Calculated properties

When GeSi7 in Pm (+3% shear strain between [010] and [100]) is calculated with Tersoff (force field), the energy relative to the unstrained cell is 2.668 meV/atom and the shear stress is 1.399 GPa.
When YScIn2N4 in I4/mmm, No. 139 (applied [001]–[100] shear of +4.5%) is calculated with GGA-PBE, the energy relative to the unstrained cell is 9.636 meV/atom and the shear stress is 5.191 GPa.
We ran CHGNet 0.3.0+D3(BJ) (machine-learned potential) on GaAl2PAs2 in P3m1 (+1.5% biaxial strain in the (0001) plane) and found that its energy relative to the unstrained cell is 2.170 meV/atom and its mean in-plane stress, positive in tension is 1.021 GPa.
We ran GFN1-xTB (tight binding) on ordered Sn0.25Ge0.75 in P-3m1, No. 164 (biaxially strained by +1.6% in the (0001) plane) and found that its energy relative to the unstrained cell is 4.458 meV/atom and its mean in-plane stress, positive in tension is 1.603 GPa.
We ran GGA-PBEsol on Rb2NaAgTi2O6 in C2, No. 5 (applied [001]–[010] shear of +4.5%) and found that its energy relative to the unstrained cell is 2.245 meV/atom and its shear stress is 1.110 GPa.
When ordered Cd0.5Zn0.5S0.5Se0.5 in Pmm2, No. 25 (biaxially strained by -0.8% in the (001) plane) is calculated with Stillinger-Weber (force field), the energy relative to the unstrained cell is 1.038 meV/atom and the mean in-plane stress, positive in tension is -0.880 GPa.
When alpha-Ti (applied [0001]–[1-100] shear of +1.8%) is calculated with MEAM (force field), the energy relative to the unstrained cell is 0.750 meV/atom and the shear stress is 0.757 GPa.
When pyrite-type MgTe2 (biaxially strained by -1.5% in the (111) plane) is calculated with MACE-MPA-0 (machine-learned potential), the energy relative to the unstrained cell is 3.309 meV/atom and the mean in-plane stress, positive in tension is -1.218 GPa.
We ran SevenNet-l3i5 (machine-learned potential) on ordered MgIn0.5Al1.5O4 in R-3m, No. 166 (biaxially strained by -4.5% in the (10-10) plane) and found that its energy relative to the unstrained cell is 46.51 meV/atom and its mean in-plane stress, positive in tension is -16.04 GPa.
When AgBiOTe in P4/nmm (+1.12% shear strain between [100] and [001]) is calculated with GGA-PBEsol, the energy relative to the unstrained cell is 0.286 meV/atom and the shear stress is 0.399 GPa.
We ran GGA-PBE on ordered Sn0.5Si0.5O2 in F222, No. 22 (biaxially strained by -2% in the (001) plane) and found that its energy relative to the unstrained cell is 3.105 meV/atom and its mean in-plane stress, positive in tension is -1.300 GPa.
When ordered In0.5Al0.5N in R3m, No. 160 (+1.6% strain along the [0001] axis, no transverse cell relaxation) is calculated with PET-OMAD-S (machine-learned potential), the energy relative to the unstrained cell is 3.386 meV/atom and the uniaxial stress, positive in tension is 5.226 GPa.
When Fe5Co2Ni3 in P2/m, No. 10 ([010] axis strained uniaxially by -1%) is calculated with MEAM (force field), the energy relative to the unstrained cell is 0.784 meV/atom and the uniaxial stress, positive in tension is -2.242 GPa.
When monoclinic WO3 in P21/c, No. 14 (biaxially strained by +3% in the (001) plane) is calculated with GGA-PBE, the energy relative to the unstrained cell is 5.251 meV/atom and the mean in-plane stress, positive in tension is 2.401 GPa.
When TaW3 in Pm-3n (+2% biaxial strain in the (110) plane) is calculated with EAM (force field), the energy relative to the unstrained cell is 19.08 meV/atom and the mean in-plane stress, positive in tension is 8.988 GPa.
When PbSn4Te5 in I4/mmm, No. 139 ([100] axis strained uniaxially by +1%) is calculated with PET-MAD-S 1.6 (machine-learned potential), the energy relative to the unstrained cell is 0.378 meV/atom and the uniaxial stress, positive in tension is 0.361 GPa.
We ran LDA on SnGeSi4 in Imm2, No. 44 (biaxially strained by -1.5% in the (001) plane) and found that its energy relative to the unstrained cell is 4.591 meV/atom and its mean in-plane stress, positive in tension is -2.240 GPa.
When ordered Li2Zr0.5Ti0.5SiO5 in P4mm, No. 99 (biaxially strained by +2.4% in the (001) plane) is calculated with rigid-ion Morse (force field), the energy relative to the unstrained cell is 11.97 meV/atom and the mean in-plane stress, positive in tension is 7.476 GPa.
When CdHg5S6 in Pm, No. 6 (biaxially strained by -0.75% in the (001) plane) is calculated with GGA-PBEsol (remark: doubtful: it includes the strain energy of another functional's geometry), the energy relative to the unstrained cell is -2.094 meV/atom.
We ran Stillinger-Weber (force field) on wurtzite ZnSe in P63mc, No. 186 (biaxially strained by +1.5% in the (0001) plane) and found that its energy relative to the unstrained cell is 3.646 meV/atom and its mean in-plane stress, positive in tension is 1.750 GPa.
We ran PET-OMat-S (machine-learned potential) on ordered Na0.75Li0.25S in P3m1, No. 156 (biaxially strained by +2% in the (0001) plane) and found that its energy relative to the unstrained cell is 3.581 meV/atom and its mean in-plane stress, positive in tension is 1.301 GPa.
We ran CHGNet 0.3.0 (machine-learned potential) on HfTi2Ta3N6 in Pmm2, No. 25 ([001] axis strained uniaxially by +1.5%) and found that its energy relative to the unstrained cell is 0.647 meV/atom and its uniaxial stress, positive in tension is 1.321 GPa.
We ran MACE-MPA-0 (machine-learned potential) on AgInI2 in I4/mcm (+2% biaxial strain in the (110) plane) and found that its energy relative to the unstrained cell is 2.720 meV/atom and its mean in-plane stress, positive in tension is 0.599 GPa.
We ran GGA-PBEsol on tetragonal ZrOS in P4/nmm (-2% uniaxial strain along [110]) and found that its energy relative to the unstrained cell is 4.911 meV/atom and its uniaxial stress, positive in tension is -5.824 GPa.